When SiCl4 adsorbed on Ni/Si-terminated NiSi(111) precovered with 1.9 (Cp) per nm² (1.54 nm² cell) is calculated with r2SCAN+rVV10//rev-vdW-DF2 (remark: the same calculation in rev-vdW-DF2 missed its lab check on clean surfaces), the adsorption energy (negative if bound) is -0.50 eV.